DFT results

ZrNbAl$_{4}$ [#216], neutral Al vacancy defect, 24-atom simulation cell, with respect to the elemental phases by r2SCAN -> defect formation enthalpy ΔH$_{f}$ 0.9 eV